{"formula": "La2In3AgS8", "sg": "Imm2, #44", "xc": "revTPSS", "remark": "doubtful: it includes the strain energy of another functional's geometry", "alloy formation enthalpy from the F-43m parent compounds La5AgS8 and In5AgS8 [meV per atom]": 61.80}